Simulation summary

Crystal	Symmetry	System	Method	Remark	Result
Mn3Ru2CoAs3	Amm2	(010) surface plane, slab thickness = 16.5 Å	r2SCAN meta-GGA	-	calculated band gap 0.00 eV
Ta2Mn	I4/mmm	-	GGA-PBEsol	-	average volume per atom 15.2 Å3/atom
VFe2Pt3	-	(110)-oriented film, ~8 Å thick ({110} of the parent tetragonal lattice), outermost Fe replaced by Co	r2SCAN meta-GGA	doubtful	net magnetization 1.04 μB per atom
Zr3Co2PdAl3	P-62m	(10-10) surface plane, slab thickness = 6.0 Å	r²SCAN+rVV10	-	calculated band gap 0.00 eV
SbSeCl	-	bromine on the chlorine site (BrCl) in a sheet, substituted fraction x = 1/12	r2SCAN meta-GGA	-	unit-cell edge length a 4.009 Å; thickness d from the bottommost to the topmost atom 3.461 Å; average nearest-neighbor distance at the 3-coordinate dopant site 3.007 Å; relative variation of the area per atom 0.152 %
Li2MnF5	C2/c	titanium on the manganese site (TiMn), substituted fraction x = 1/4	GGA-PBEsol	-	unit-cell edge length a 10.03 Å; lattice parameter b 5.054 Å; unit-cell parameter c 7.357 Å; average nearest-neighbor distance at the 4-coordinate dopant site 1.864 Å; per-atom volume change ΔV/V_0 1.930 %
BaAs2F8	C2/m	-	HSE06+D3(BJ)	-	calculated band gap 6.09 eV
InGaAlSb3	Cm	-	GW (G0W0@r²SCAN)	-	calculated largest eigenvalue gap in the neighborhood of the Fermi level 1.021 eV; calculated electronic gap between occupied and empty levels 1.021 eV